First-principles data

Q: What does r2SCAN meta-GGA give for CeMgNi4 (space group F-43m, No. 216)?
A: The volume that each H atom adds is 4.0 Å³.